DFT results

With PBEsol+D3, we obtain for trigonal aluminum indium nitride Al2InN3 (P-3m1, no. 164) (under biaxial strain of -1% in the (0001) plane) a mh* (harmonic average over directions) of 0.673 m_0. Calculations on orthorhombic PbGeO2 (Cmc21, no. 36) with DFT (LDA) (remark: doubtful) yield a mh* (harmonic average over directions) of 2.037 m_0. Calculations on rhombohedral InGaZnO4 (IGZO) (R3m, no. 160) with DFT (PBEsol) (remark: doubtful) yield a mh* (harmonic average over directions) of 1.008 m_0. Calculations on GaBP2 (R3m) with PBE+D3 yield a mh* (harmonic average over directions) of 0.260 m_0, a shear modulus (VRH average) of 81.27 GPa, a VRH-averaged elastic modulus E of 194.4 GPa, a second-order elastic constant C11 of 207.0 GPa and a second-order elastic constant C12 of 49.23 GPa. Calculations on monoclinic scandium indium aluminum nitride Sc3InAl2N6 (Cm, no. 8) (under biaxial strain of +0.75% in the (001) plane) with DFT (PBEsol) (remark: doubtful) yield a mh* (harmonic average over directions) of 0.618 m_0. With mBJ, we obtain for monoclinic indium scandium oxide InScO3 (Cm, no. 8) (lattice fixed to that of InGaO3) a mh* (harmonic average over directions) of 2.005 m_0. Calculations on monoclinic GaAlO3 (C2/m, no. 12) (+1.6% [100] uniaxial strain, lateral dimensions fixed) with DFT (PBEsol) yield a mh* (harmonic average over directions) of 4.527 m_0, an energy relative to the unstrained structure of 1.912 meV per atom and a uniaxial stress (+ tensile, − compressive) of 3.741 GPa. Calculations on monoclinic In4Ga2P3As3 (Cm, no. 8) with SCAN yield a mh* (harmonic average over directions) of 0.106 m_0. Calculations on tetragonal PbCdGeS4 (I-4, no. 82) with DFT (PBEsol) yield a mh* (harmonic average over directions) of 0.910 m_0. Calculations on monoclinic Sn3Si2GeS12 (P2, no. 3) (at 2.5 gigapascals) with DFT (r2SCAN) (remark: doubtful) yield a mh* (harmonic average over directions) of 1.198 m_0. With rev-vdW-DF2, we obtain for Pb4S2SeTe (Pm) (+2.25% biaxial strain in the (100) plane) (remark: doubtful: the gap is so narrow that the bands may be inverted) a mh* (harmonic average over directions) of 0.390 m_0. With GLLB-SC, we obtain for trigonal ordered In0.5Ga0.5Se (P3m1, no. 156) a mh* (harmonic average over directions) of 0.301 m_0. With DFT (PBEsol), we obtain for triclinic SiO2 (silica) (P1, no. 1) (under biaxial strain of -3.6% in the (001) plane) (remark: doubtful) a mh* (harmonic average over directions) of 5.091 m_0. With DFT (r2SCAN), we obtain for hexagonal gallium scandium nitride GaSc5N6 (P-6m2, no. 187) a mh* (harmonic average over directions) of 0.332 m_0. Calculations on tetragonal strontium calcium titanium oxide SrCaTi2O6 (I-42m, no. 121) with DFT (PBE) (remark: doubtful) yield a mh* (harmonic average over directions) of 1.895 m_0. Calculations on tetragonal barium strontium zirconium oxide BaSrZr2O6 (P4/mmm, no. 123) (+0.8% uniaxial strain parallel to [001]) with DFT (r2SCAN) (remark: doubtful) yield a mh* (harmonic average over directions) of 1.280 m_0. Calculations on a sheet of ordered GeSe0.5Te0.5 (+6% in-plane biaxial strain) with DFT (LDA) yield a mh* (harmonic average over directions) of 0.352 m_0, an energy relative to the unstrained structure of 56.05 meV per atom and a mean normal membrane stress (tension positive) of 6.147 N/m. With DFT (PBE), we obtain for monoclinic TaSbO5 (Pm, no. 6) a mh* (harmonic average over directions) of 2.056 m_0. With GLLB-SC, we obtain for zinc-blende AlAs (F-43m) (+1.6% biaxial strain in the (110) plane) a mh* (harmonic average over directions) of 0.278 m_0. With r2SCAN+D3(BJ), we obtain for trigonal ordered Mg0.5Zn0.5Se (P3m1, no. 156) a mh* (harmonic average over directions) of 0.424 m_0. Calculations on rhombohedral ordered Al0.5In0.5N (R-3m, no. 166) with DFT (PBEsol) (remark: doubtful) yield a mh* (harmonic average over directions) of 0.693 m_0. Calculations on tetragonal Cs2Sn2Cl3I3 (P-4m2, no. 115) with DFT (PBEsol) (remark: doubtful: the gap is so narrow that the bands may be inverted) yield a mh* (harmonic average over directions) of 0.031 m_0. Calculations on trigonal TiGeSi2O8 (P3m1, no. 156) (at 5 gigapascals) with PBEsol+U yield a mh* (harmonic average over directions) of 1.857 m_0. Calculations on tetragonal tin zinc oxide SnZnO2 (P4mm, no. 99) with DFT (LDA) (remark: doubtful) yield a mh* (harmonic average over directions) of 0.969 m_0. Calculations on monoclinic FeC2N2O2 (C2/m, no. 12) with r2SCAN+rVV10 (remark: doubtful) yield a mh* (harmonic average over directions) of 4.297 m_0. Calculations on orthorhombic barium strontium titanium oxide Ba3SrTi2O8 (Amm2, no. 38) with DFT (PBE) yield a mh* (harmonic average over directions) of 1.558 m_0. Calculations on orthorhombic chromium vanadate (Cmcm, no. 63) (-0.5% uniaxial strain parallel to [001]) with DFT (PBE) (remark: doubtful) yield a mh* (harmonic average over directions) of 1.896 m_0. With DFT (r2SCAN), we obtain for tetragonal lead tin titanium oxide Pb2SnTiO6 (P4/mmm, no. 123) a mh* (harmonic average over directions) of 0.504 m_0. Calculations on B4 magnesium sulfide with DFT (r2SCAN) yield a mh* (harmonic average over directions) of 0.750 m_0. With DFT (r2SCAN), we obtain for rhombohedral ordered AgCl0.5I0.5 (R-3m, no. 166) a mh* (harmonic average over directions) of 0.505 m_0. With DFT (LDA), we obtain for orthorhombic Li3VO4 (lithium orthovanadate) (Pnma, no. 62) (remark: doubtful) a mh* (harmonic average over directions) of 4.195 m_0. With DFT (LDA), we obtain for antiferrodistortive strontium titanate (under biaxial strain of -3% in the (001) plane) a mh* (harmonic average over directions) of 4.375 m_0, an energy relative to the unstrained structure of 24.68 meV per atom and a ⟨σ∥⟩ (tension positive) of -11.80 GPa.